monoclinic BaSbAs2 [No. 12]
functional: hybrid DFT (HSE06)
calculated VBM–CBM gap: 0.00 eV

TmSc2In3Te6 [C2/m]
functional: hybrid DFT (HSE06)
remark: 4f levels left out
calculated VBM–CBM gap: 0.00 eV